According to rev-vdW-DF2, substitutional Ir on the Al site 2.2 Å beneath the Al/Ir-terminated (110) surface of IrAl has a signed vertical distance of Ir above the clean slab's top atoms of -2.18 angstrom, an off-center displacement of Ir of 0.07 angstrom, a d_Ir–Ir (Ir atom to closest Ir) of 2.57 angstrom, a closest iridium–aluminum contact distance of 2.95 angstrom, a net Bader charge of Ir of -0.23 e and a maximum atomic displacement d_max in the host of 0.13 angstrom. At the r2SCAN+rVV10 level, a free-standing (111) film of 5 cation layers cut from monoclinic (P21/c) Hf0.5Zr0.5O2 (Hf and Zr in alternate planes, with 4 × (O replaced by 2 F) on each face per 49 Å² cell) (remark: not checked against measurements) shows an effective coordination number (ECN) in cation layer 1 from the surface, top and bottom averaged of 6.25, an effective coordination number (ECN) in cation layer 2 from the surface, top and bottom averaged of 6.7 and an effective coordination number (ECN) in cation layer 3 from the surface, top and bottom averaged of 6.7. At the RPBE-D3//r2SCAN+rVV10 level, NH2 adsorbed on β-Si3N4(0001) with 6.0 Si-H and 6.0 NH per nm² (coverage 0.67 per nm², reacted: its N on 1 Si, H came loose from the slab, and in the surface 1 Si-H bond opened) (remark: not checked against measurements; other products may be lower) shows a reactive adsorption energy relative to the gas-phase molecule (negative = exothermic) of -0.78 eV. At the r2SCAN+rVV10 level, the etch step (*NH)2(*O)SiF + HF(g) + HF(g) → (*NH)2SiF2 + *OH + HF(g) (HF breaking the Si-O back bond, with a second HF as the proton's relay; NH in place of two of the site's O neighbours) on α-cristobalite SiO2(101) with 4.9 single silanols per nm² (1.63 nm² cell) (remark: this method missed its lab check on barriers; a higher saddle may lie on the way; the saddle covers only a later part of the step) shows a ΔE‡ relative to the adsorbed reactants of 2.00 eV and a transition state energy ETS referenced to the free reactants of 0.56 eV. At the HSE06 ΔSCF on r2SCAN geometries level, an In atom (with a share of the trapped electrons; neighbours O at 2.16, 2.23, 2.25, 2.41 and 2.43 Å; nearest metal Zn at 2.91 Å; 1.75 Å from the defect) at an O vacancy holding one H (charge -1; as H on metal; the missing O was bonded to 3 In; nearest metals In at 1.7 Å, In at 1.7 Å, In at 2.2 Å, Zn at 3.1 Å and Zn at 3.3 Å) in low-density a-InGaZnO4 (ρ = 4.75 g/cm³) (remark: not checked against measurements; a learned potential made the glass; it may ionize in a larger cell; metals trap two of the electrons, and in HSE06 such forms are almost never as stable as charge +1; without the cell's charged background, about 0.2 eV higher per unit of positive charge) shows an EB(In 3d) − ⟨EB(In 3d, defect-free film)⟩ of -0.56 eV. At the rev-vdW-DF2 level, the band of the Mo-Cl stretch of Cl bonded to Mo (one mode per cell) at the reacting site after the step MoOCl4 → MoOCl3* + Cl* on bare Ir(111) surface (1.0 nm² supercell) (remark: such values missed their lab check in r2SCAN+rVV10; the product may have lower forms) shows a harm. freq. of 373 cm^-1. At the HSE06 on r2SCAN geometries level, an O atom (bonded to 2 In and 1 Ga; 2.77 Å from the defect) at an O vacancy (charge +2; the missing O was bonded to 4 In; nearest metals In at 2.3 Å, In at 2.3 Å, In at 2.5 Å, In at 2.7 Å and Ga at 3.8 Å) in amorphous In-Ga oxide (In:Ga = 2:1) (remark: such values missed their lab check; a learned potential made the glass) shows a ¹⁷O C_Q of 5.61 MHz. At the B3LYP-D4/C-PCM level, the intermediate in the aqueous cleavage of the Si-H bond of Si(OSiH3)2(SiH3)-H (a cluster model of silicon's native oxide) by HF with H3O⁺ (3 further explicit waters, etchant at 1 mol/L, its parts already together, associative path; at this point: adduct) shows a Si–H(leaving group) distance of 1.487 angstrom, an internuclear separation R(Si–F) of the new bond of 1.751 angstrom and a new bond–leaving group bond angle of 90 °.